Calculated properties

[DFT (r2SCAN)] In₆AlSb₇ in I-4m2: a = 4.594 Å, c-axis length = 45.53 Å
[DFT (r2SCAN)] TaW6Al in P4/mmm, Ge substituting for Al, 1 in 4: a = 4.486 Å, c-axis length = 6.357 Å, doped-site bond distance d_avg, averaged over the 8 nearest neighbours = 2.750 Å, relative change in mean atomic volume = -0.047 %
[DFT (r2SCAN)] AgBi₂S₃F in P2₁/m, P replacing S (6-fold site), site fraction 1/12: a = 7.439 Å, b-axis length = 3.954 Å, c-axis length = 10.80 Å, doped-site bond distance d_avg, averaged over the 6 nearest neighbours = 2.740 Å, relative change in mean atomic volume = -0.503 %
[DFT (r2SCAN)] SrPdIn in P-62m: a = 7.631 Å, c-axis length = 4.436 Å, theoretical density = 6.878 g cm⁻³, average nearest-neighbor distance ⟨dNN⟩ = 2.990 Å, shortest interatomic distance = 2.887 Å
[DFT (r2SCAN)] In₂PBi in I-42d, Sb replacing Bi, site fraction 1/8: a = 6.389 Å, c-axis length = 12.30 Å, doped-site bond distance d_avg, averaged over the 4 nearest neighbours = 2.851 Å, relative change in mean atomic volume = -0.526 %
[DFT (r2SCAN)] VWPd₄ in P4/mmm: a = 2.734 Å, c-axis length = 11.74 Å, theoretical density = 12.49 g cm⁻³, average nearest-neighbor distance ⟨dNN⟩ = 2.693 Å, shortest interatomic distance = 2.652 Å
[DFT (r2SCAN)] MgPbF₆ in R-3, Sn replacing Pb, site fraction 1/4: a = 5.184 Å, c-axis length = 14.07 Å, doped-site bond distance d_avg, averaged over the 6 nearest neighbours = 1.976 Å, relative change in mean atomic volume = -0.682 %
[DFT (r2SCAN)] MoPt₈ in I4/mmm: a = 8.389 Å, c-axis length = 3.912 Å, theoretical density = 19.98 g cm⁻³, average nearest-neighbor distance ⟨dNN⟩ = 2.733 Å, shortest interatomic distance = 2.705 Å
[DFT-PBEsol] tricopper silicide (Cu₃Si) in Pmmn, Ni replacing Cu (site 1 of 2), site fraction 1/24: a = 4.072 Å, b-axis length = 5.089 Å, c-axis length = 4.431 Å, doped-site bond distance d_avg, averaged over the 12 nearest neighbours = 2.525 Å, relative change in mean atomic volume = -0.514 %
[DFT (r2SCAN)] Sr2Ag3AlSn4 in P-4m2: a = 4.539 Å, c-axis length = 12.25 Å
[DFT (r2SCAN)] Sc₄InGaON₅ in Cm, distant dopant pair: a = 11.06 Å, b-axis length = 6.299 Å, c-axis length = 9.425 Å, closest separation of the O atom pair = 4.355 Å
[r2SCAN+D3(BJ)] Hf₂ZrV₂Se₁₀ in C2/m: a = 13.77 Å, b-axis length = 3.636 Å, c-axis length = 13.96 Å, theoretical density = 6.365 g cm⁻³, average nearest-neighbor distance ⟨dNN⟩ = 2.581 Å, angle β between the conventional lattice vectors a and c = 91.37 degrees
[DFT (r2SCAN)] CaY₂Se₄ in P2/m, I replacing Se (5-fold site), site fraction 1/16: a = 7.060 Å, b-axis length = 4.146 Å, c-axis length = 7.187 Å, doped-site bond distance d_avg, averaged over the 5 nearest neighbours = 3.189 Å, relative change in mean atomic volume = 1.042 %
[hybrid DFT (HSE06)] ZnPVO₅ in C2/c: a = 7.287 Å, b-axis length = 8.079 Å, c-axis length = 7.085 Å
[DFT (r2SCAN)] InAl₃P₃As in Pmm2, Ge replacing P (site 3 of 3), site fraction 1/12: a = 4.001 Å, b-axis length = 3.965 Å, c-axis length = 11.37 Å, doped-site bond distance d_avg, averaged over the 4 nearest neighbours = 2.467 Å, relative change in mean atomic volume = 1.034 %
[r2SCAN+rVV10] W2STe3 in P-3m1, Nb substituting for W (next to 6 Te), 8.33% Nb: a = 3.449 Å, c-axis length = 27.64 Å, doped-site bond distance d_avg, averaged over the 6 nearest neighbours = 2.748 Å, relative change in mean atomic volume = 0.548 %